Computed values

Compound; Space group; System; Method; Remark; Result
dissociative electron attachment to gas-phase AlH(vinyl) yielding C2H3⁻ and neutral AlH; -; -; ωB97M-V//ωB97X-D3(BJ); not checked against measurements; 0 K thermochemical limit for the reaction 1.49 eV
reconstructed fluorinated monoclinic HfO2(-111) surface bearing F, after replacement of 2.3 O atoms per nm² with 2 F each; -; 1.31 nm² surface cell; rev-vdW-DF2//r²SCAN+rVV10; a rebuilt layer, which a real surface needn't reach; change in vacuum level on surface modification, aligned to the potential in the slab interior -0.83 eV
Cu (copper); Fm-3m, cubic; interstitial C paired with interstitial H, 108 atoms in the defect-free supercell; r2SCAN; -; d(C–H) in the lowest-energy structure found 4.38 Å
α-cristobalite SiO2(101) with 4.9 single silanols per nm²; -; "band of the symmetric Si-O stretch of O bonded to two Si (mixed with the skeletal bend at Si bonded to C and three O; motion of the slab's own bonds; one mode per cell) at the reacting site after the step O-H* + Si(nPr)(OMe)3 → O-Si(nPr)(OMe)2* + MeOH, 1.6 nm² cell"; rev-vdW-DF2; the product may have lower forms; average bond length for the stretching mode 1.629 Å
one Au adatom at the A step of Al(111), the step with a square microfacet; -; -; r²SCAN+rVV10; -; adatom energy at the step bottom relative to the terrace -0.860 eV
Si (silicon); Fd-3m, cubic; periodically ordered alloy containing 1 Ga_Si per 16 Si lattice sites, F-43m Si15Ga cell, zero net charge, [111] tensile loading, transverse and shear stresses relaxed; r2SCAN; -; "volume change at 15% tensile strain 10.3 %; volume change at 17.5% tensile strain 12.5 %; volume change at 20% tensile strain 14.5 %; volume change at 22.5% tensile strain 16.6 %"
Lu2Au2In; P4/mbm, tetragonal; -; r2SCAN; -; "a-axis lattice constant 7.798 Å; lattice constant c 3.637 Å"
Ge (germanium); Fd-3m, cubic; primary Ge recoil, PKA bonded to 4 Ge, 144-atom supercell, T = 0 K, recoil about 3° off [110] and 37° from the direction to a bonded neighbor, impact parameter 0.2 Å with the Ge atom 4.0 Å ahead, single trajectory at a PKA energy of 32.6 eV; r²SCAN molecular dynamics; -; "PKA displacement at t = 59.76 fs 3.80 Å; PKA displacement at t = 88.85 fs 5.10 Å; PKA displacement at t = 135.23 fs 5.85 Å; PKA displacement at t = 197.81 fs 5.70 Å; PKA displacement at t = 296.34 fs 6.15 Å; PKA displacement at t = 448.29 fs 6.92 Å"
Cl2 on hydroxylated monoclinic ZrO2(-111) with 4.5 bridging OH per nm²; -; intact molecule, surface coverage 0.75 nm^-2; RPBE-D3//r²SCAN+rVV10; "not checked against measurements; at best metastable, as a reacted form is lower in r2SCAN+rVV10; a bond of the surface opens"; binding energy to the surface (negative if bound) -0.65 eV
the reaction MoF4* → MoF3* + F* on Mo/N-terminated β-Mo2N(001); -; -; harmonic transition-state theory on RPBE//rev-vdW-DF2; -; "log10(kf/s⁻¹) at 200 °C 5.5; log10(kf/s⁻¹) at 300 °C 6.8; log10(kf/s⁻¹) at 400 °C 7.8; log10 of the backward rate constant in site⁻¹ s⁻¹ at 300 °C and unit coverages 7.2"
gas-phase dissociative electron attachment e⁻ + BMe2(OAc) → BMe2⁻ + OAc; -; -; B2GP-PLYP-D3(BJ)//ωB97X-D3(BJ); not checked against measurements; 0 K thermochemical limit for the reaction 5.65 eV
a-In2O3; -; In atom (bonded to 5 O at 2.03 to 2.20 Å), pristine, quenched model 4; HSE06 on r²SCAN geometries; "such values missed their lab check, which had only other elements; a learned potential made the glass"; C_Q(¹¹⁵In) 161 MHz